Computed values

formula & space group & case & expt. & method & electron work function [eV] \\
\hline
TiAlN2 & P3m1 & (11-20) surface, 9.5 Å film & - & r2SCAN meta-GGA & 3.05 \\
rocksalt hafnium monocarbide & Fm-3m, #225 & (001) face, 16.1 Å thick film & HfC (Fm-3m): work function = 3.3 eV (approximate value) & DFT (PBEsol) & 4.21 \\
tantalum monocarbide & - & thin (001)-oriented layer, around 11 angstroms thick, outermost tantalum swapped out for niobium & - & DFT (PBEsol) & 3.70 \\
AuCu3-type LaPb3 & - & (111) face, 8.6 Å thick film & - & DFT (PBE) & 3.66 \\